First-principles data

Compound; Symmetry; Case; Method; Remark; Result
As1 Ga2 In2 N3; P3m1, trigonal; pressure: 1 GPa; GFN1-xTB (tight binding); doubtful: it relaxed to a cell whose proportions differ from the given one's by over 8%; volume 16 Å³/atom
C1 Mo1 Ti1; P3m1, trigonal; -; r2SCAN+rVV10; -; "density of states within about 0.2 eV of the Fermi level 0.465 states/eV per atom; mean Fermi velocity 2.067 10⁵ m/s"
PtTe2; Pa-3; -; PET-OMat-S (machine-learned potential); -; bulk modulus 86 GPa
CdMnTe2; Cm; -1.5% uniaxial strain along [100]; DFT (PBE); doubtful; hole mass (harmonic mean over directions) 0.342 m_e